First-principles data

Formula; Space group; Case; Functional; Result
LaY2NC2; P-3m1; -; PBEsol; density of states within about 0.2 eV of the Fermi level 1.099 states/eV per atom
NbIrCo2; P4/mmm; +1.6% isotropic strain within the (110) plane; r2SCAN; "density of states within about 0.2 eV of the Fermi level 0.641 states/eV per atom; mean Fermi velocity 3.578 10⁵ m/s; Drude plasma energy (mean over directions) 4.583 eV; resistivity times mean free path, ρλ (mean over directions) 11.09 10⁻¹⁶ Ω m²; energy relative to the unstrained cell 11.27 meV/atom; mean in-plane stress, positive in tension 8.602 GPa"
LaNiGe2; R-3m; -; HSE12s; "density of states within about 0.2 eV of the Fermi level 0.295 states/eV per atom; mean Fermi velocity 6.670 10⁵ m/s"
TaNbIn; I4mm; -; HSE06; "density of states within about 0.2 eV of the Fermi level 0.526 states/eV per atom; mean Fermi velocity 5.092 10⁵ m/s"
BaLaZn2Si2; P-3m1; -; r2SCAN; "density of states within about 0.2 eV of the Fermi level 0.530 states/eV per atom; Drude plasma energy (mean over directions) 2.408 eV; Drude plasma energy (in the basal plane) 2.836 eV; Drude plasma energy (along c) 1.146 eV; resistivity times mean free path, ρλ (mean over directions) 27.71 10⁻¹⁶ Ω m²; resistivity times mean free path, ρλ (in the basal plane) 20.86 10⁻¹⁶ Ω m²"
ZrHf2Ru3; P4/mmm; -; optB88-vdW; density of states within about 0.2 eV of the Fermi level 0.273 states/eV per atom
SrCuIn3; I4mm; -; HSE06; density of states within about 0.2 eV of the Fermi level 0.347 states/eV per atom
NiB; Pnma; -; HSE06; density of states within about 0.2 eV of the Fermi level 0.257 states/eV per atom
Sc2AgAl; P4/mmm; -; PBEsol; "density of states within about 0.2 eV of the Fermi level 0.689 states/eV per atom; mean Fermi velocity 3.102 10⁵ m/s; shear modulus (Hill average) 37.69 GPa; Young's modulus (Hill average) 98.59 GPa; elastic constant C11 110.5 GPa; elastic constant C12 62.19 GPa"
Ti5V; P-62m; -; r2SCAN; density of states within about 0.2 eV of the Fermi level 1.372 states/eV per atom
Zr2TiRh3; P4/mmm; -; HISS; density of states within about 0.2 eV of the Fermi level 0.709 states/eV per atom
MoSi2-type Zr2Pd; I4/mmm; +1.5% [110]/[001] shear strain; r2SCAN; "density of states within about 0.2 eV of the Fermi level 0.644 states/eV per atom; mean Fermi velocity 4.476 10⁵ m/s; energy relative to the unstrained cell 0.839 meV/atom; shear stress 0.907 GPa"
A15 Cr3Ge; -; -3% isotropic strain within the (001) plane; LDA; "density of states within about 0.2 eV of the Fermi level 0.724 states/eV per atom; energy relative to the unstrained cell 39.66 meV/atom; mean in-plane stress, positive in tension -19.98 GPa"
Pd2AgZn; P4/mmm; -; r²SCAN+D3(BJ)-ATM; density of states within about 0.2 eV of the Fermi level 0.226 states/eV per atom
inverse Heusler Mn2NiGa; F-43m; -; HSE06; "density of states within about 0.2 eV of the Fermi level 0.121 states/eV per atom; spin polarisation near the Fermi level 93.25 %; largest spin moment on one atom 4.285 μB"
CrNi5; P4/mmm; -; PBEsol+SOC; "density of states within about 0.2 eV of the Fermi level 1.552 states/eV per atom; largest spin moment on one atom 0.605 μB; largest orbital moment on one atom, in size 0.045 μB"
Ir3Au; R-3m; -; LDA; "density of states within about 0.2 eV of the Fermi level 0.875 states/eV per atom; mean Fermi velocity 5.452 10⁵ m/s"
NbVW; P-3m1; +3.6% [0001]/[1-100] shear strain; r²SCAN+SOC; "density of states within about 0.2 eV of the Fermi level 1.083 states/eV per atom; energy relative to the unstrained cell 3.207 meV/atom; shear stress 2.075 GPa"
SrAgGa2Sn; Imm2; -; HISS; density of states within about 0.2 eV of the Fermi level 0.286 states/eV per atom
MoCo; P4/mmm; +1% isotropic strain within the (001) plane; TPSS; "density of states within about 0.2 eV of the Fermi level 0.671 states/eV per atom; mean Fermi velocity 5.045 10⁵ m/s; energy relative to the unstrained cell 3.653 meV/atom; mean in-plane stress, positive in tension 4.754 GPa"
Ta2Si; I4/mcm; -; rMS-RPBEl; density of states within about 0.2 eV of the Fermi level 0.540 states/eV per atom
Ru2CuAl; Fm-3m; -; r2SCAN; "density of states within about 0.2 eV of the Fermi level 1.159 states/eV per atom; mean Fermi velocity 3.704 10⁵ m/s; Drude plasma energy (mean over directions) 6.711 eV; resistivity times mean free path, ρλ (mean over directions) 5.271 10⁻¹⁶ Ω m²"
B20 PtAl; P213; +1.2% uniaxial strain along [111]; r²SCAN-L; "density of states within about 0.2 eV of the Fermi level 0.222 states/eV per atom; energy relative to the unstrained cell 1.228 meV/atom; uniaxial stress, positive in tension 2.296 GPa"
In4SSe3Te2; R3m; -; r2SCAN; density of states within about 0.2 eV of the Fermi level 0.158 states/eV per atom